Within HSE06 hybrid DFT, Ta_Al in aluminum nitride (charge 0, spin 1, about C3v symmetry, nucleus: Al with 4 N at 1.86 to 1.90 Å, 3.19 Å from the atom with the most spin, mean of 6 alike) is found to have a ²⁷Al quadrupolar coupling constant of -1.90 MHz, an asymmetry parameter η of 0.69, a local spin population from Voronoi analysis of 0.014 electrons, a N_s↑ − N_s↓ in the atom's PAW sphere of 0.002 electrons, a spin-up minus spin-down p occupation in the atom's PAW sphere of 0.003 electrons and a d-projected spin magnetization within the atom's PAW sphere of 0.001 electrons.